Computed values

Crystal; System; Functional; Remark; Result
aqueous cleavage of the Si-As bond of SiH2(OH)-AsH2 (a cluster model of arsenic-doped silicon) by OH⁻ with N(CH3)4⁺; reactants plus 3 explicit H2O, preformed etchant complex conc. 1 M, associative mechanism; PBE0-D3(BJ)/SMD//B3LYP-D4; "this method missed its lab check; in ωB97M-V/SMD it lies below a neighboring minimum, so is no barrier from that side"; G(TS2) − G(separated reactants) for the Si–As bond-breaking step at 25 °C -7.9 kJ mol⁻¹
cleavage of the Ge–Ge bond in the Ge cluster model Ge(GeH₃)(OH)₂-GeH₃ by aqueous HF₂⁻; etchant at 1 mol/L, no additional explicit waters, associative path; PBE0-D3(BJ)/SMD//B3LYP-D4; "this method missed its lab check; the vibrations don't confirm a saddle; with so few waters the separated reactants lie too high, so the etchant seems too reactive"; Gibbs free energy of TS2 (Ge–Ge bond cleavage) relative to the separated reactants at 25 °C 103.3 kJ mol⁻¹
cleavage of the Si-Si linkage in the Si cluster model SiH₃-SiH₃ by aqueous F⁻; associative attack at 1 molar etchant, with 6 more water molecules included explicitly; ωB97M-V/C-PCM//B3LYP-D4; "this method missed its lab check; no saddle was found, so a constrained structure stands in for it"; "Gibbs free energy of TS2 (Si–Si bond cleavage) relative to the separated reactants at 25 °C 82.4 kJ mol⁻¹; ΔG‡ for Si-O bond formation via TS3 measured from the separated reactants at 25 °C 78.7 kJ mol⁻¹"
hydrolytic cleavage of the silicon–oxygen bond of the SiO₂ model compound SiF₃-OSiH₃ by H₃O⁺ in aqueous acid; associative attack at 1 molar etchant, with 6 more water molecules included explicitly; ωB97M-V/SMD//B3LYP-D4; "this method missed its lab check; in ωB97M-V/SMD it lies below a neighboring minimum, so is no barrier from that side; probably too high, as the hydronium must stay beside the bond"; relative Gibbs energy of TS2 (hydrogen transfer, 25 °C, separated reactants as zero) 23.0 kJ mol⁻¹
the aqueous cleavage of the Si-O bond of Si(CH=CH2)(CH3)2-OSiH3 (a cluster model of a silylated oxide or low-k film) by HF; 3 further explicit waters, etchant at 1 mol/L, associative path; ωB97M-V/C-PCM//B3LYP-D4; "this method missed its lab check; in ωB97M-V/SMD it lies below a neighboring minimum, so is no barrier from that side"; Gibbs free energy of TS2 (Si–O bond cleavage with 2 H transfers) relative to the separated reactants at 25 °C 105.5 kJ mol⁻¹
NH₃-assisted water attack on B(OH)F–OSi(OH)₃ with B–O bond rupture in the aqueous phase (molecular model of borosilicate glass); associative attack at 1 molar etchant, with 3 more water molecules included explicitly; LC-ωPBE-D3(BJ)/SMD//B3LYP-D4; "this method missed its lab check; in ωB97M-V/SMD it lies below a neighboring minimum, so is no barrier from that side"; relative Gibbs energy of TS2 (hydrogen transfer, 25 °C, separated reactants as zero) -8.1 kJ mol⁻¹
the aqueous cleavage of the Si-F bond of Si(OH)3-F by water; 4 further explicit waters, in pure water, associative path; r²SCAN-D4/SMD//B3LYP-D4; "this method missed its lab check; in ωB97M-V/SMD it lies below a neighboring minimum, so is no barrier from that side"; relative Gibbs energy of TS2 (hydrogen transfer, 25 °C, separated reactants as zero) 27.6 kJ mol⁻¹
the aqueous cleavage of the Ge-O bond of Ge(OH)3-OSiH3 (a cluster model of SiGe's oxide) by HF; 2 further explicit waters, etchant at 1 mol/L, associative path; PBE0-D3(BJ)/SMD//B3LYP-D4; "this method missed its lab check; in ωB97M-V/SMD it lies below a neighboring minimum, so is no barrier from that side"; relative Gibbs energy of TS2 (hydrogen transfer, 25 °C, separated reactants as zero) 23.7 kJ mol⁻¹
aqueous cleavage of the Ge-Ge bond of Ge(OGeH3)(GeH3)2-GeH3 (a cluster model of germanium under its native oxide) by HF; 3 additional explicit water molecules, 1 M etchant, direct pathway without adduct formation; LC-ωPBE-D3(BJ)/SMD//B3LYP-D4; "this method missed its lab check; in ωB97M-V/SMD it lies below a neighboring minimum, so is no barrier from that side"; relative Gibbs energy of TS2 (hydrogen transfer, 25 °C, separated reactants as zero) 132.8 kJ mol⁻¹
Ge–O bond cleavage in Ge(OH)₃-OGe(OH)₃ (a cluster model of GeO₂) by HF in aqueous solution; associative attack at 1 molar etchant, with 2 more water molecules included explicitly; LC-ωPBE-D3(BJ)/SMD//B3LYP-D4; "this method missed its lab check; in ωB97M-V/SMD it lies below a neighboring minimum, so is no barrier from that side"; relative Gibbs energy of TS2 (hydrogen transfer, 25 °C, separated reactants as zero) 24.0 kJ mol⁻¹
Si–Br cleavage reaction of SiH₃-Br with HF₂⁻ in water; associative attack at 1 molar etchant, with 3 more water molecules included explicitly; r²SCAN-D4/SMD//B3LYP-D4; "this method missed its lab check; no saddle was found, so a constrained structure stands in for it"; G(TS2) − G(separated reactants) for the Si–Br bond-breaking step at 25 °C -24.1 kJ mol⁻¹
cleavage of the Si–Cl bond in the Si(SiH₃)₃–Cl cluster model of halogen-etched silicon by OH⁻ in aqueous solution; associative attack at 1 molar etchant, with 4 more water molecules included explicitly; r²SCAN-D4/SMD//B3LYP-D4; "this method missed its lab check; in ωB97M-V/SMD it lies below a neighboring minimum, so is no barrier from that side"; Gibbs free energy of TS2 (Si–Cl bond cleavage with 2 H transfers) relative to the separated reactants at 25 °C 3.9 kJ mol⁻¹